WTl<sub>6</sub>O<sub>12</sub> (No. 148) | r2SCAN+rVV10 | magnetic moment per atom 0.00 μB per atom